Nb5Si3 in P6_3/mcm, In substitutional on Si (In_{Si}), 1 in 12 | DFT-PBEsol | substitution energy 2.41 eV